DFT results

1. MnPtGe [P$\bar{6}$m2]: r2SCAN zz component of the Pt electric-field-gradient tensor in its principal axis system 9.25 ×10²¹ V/m², (V$_{xx}$ − V$_{yy}$)/V$_{zz}$ at the Pt site 0.00
2. Ag1 Ba6 N1 [No. 148]: r2SCAN zz component of the Ba electric-field-gradient tensor in its principal axis system -16.6 ×10²¹ V/m², (V$_{xx}$ − V$_{yy}$)/V$_{zz}$ at the Ba site 0.17, magnitude of the Ba quadrupole coupling constant 94.9 MHz, highest pure quadrupole resonance frequency of barium 47.7 MHz, zz component of the Ag electric-field-gradient tensor in its principal axis system 0.61 ×10²¹ V/m², (V$_{xx}$ − V$_{yy}$)/V$_{zz}$ at the Ag site 0.00